TbZn₂Ga (No. 225) by DFT-PBEsol → density of states within about 0.2 eV of the Fermi level 1.883 states/eV per atom, mean Fermi velocity 1.326 10⁵ m/s, spin polarisation near the Fermi level -80.25 %, largest spin moment on one atom 5.661 μB
PtNi3Cu2Al4 (P3m1), +0.5% biaxial strain in the (10-10) plane by DFT-PBEsol → density of states within about 0.2 eV of the Fermi level 0.515 states/eV per atom, energy relative to the unstrained cell 0.474 meV/atom, mean in-plane stress, positive in tension 1.178 GPa
P₂TaNbO₈ (No. 6) by optB88-vdW → mean electron effective mass 1.83 electron masses
In3GaO6 (R3), +1.2% shear strain between [0001] and [11-20] by DFT-PBE → mean distance to the nearest neighbour 2.076 Å, shortest distance from In to its first shell of neighbours 2.129 Å, longest distance from In to its first shell of neighbours 2.320 Å
Zr₃Al₃C₅ (No. 194), -2.4% (112̄0) biaxial strain by DFT-PBEsol → volume 11.6 Å³ per atom
Fe₄Zr₂Ge₅ (No. 72) by DFT-PBE → formation energy -0.32 eV per atom
CoNi6Cu (P4/mmm) by DFT (r2SCAN) (remark: doubtful: it includes the strain energy of another functional's geometry) → formation energy 0.01 eV per atom
ReMoO₆ (No. 191) by PET-OMAD-S (machine-learned potential) → volume 14.7 Å³ per atom
GeSiO4 (Cmmm), -2% biaxial strain in the (001) plane by DFT-PBEsol → lowest optical phonon at the zone centre (negative if imaginary) 164.9 cm⁻¹
TaSnTe₄ (No. 10) by PBE+D3(BJ) → density of states within about 0.2 eV of the Fermi level 0.425 states/eV per atom
Li3Cu (Pm-3m) by WC → volume 14.6 Å³ per atom
Cd₃S₂Se (No. 8) by DFT-PBE → mean electron effective mass 0.10 electron masses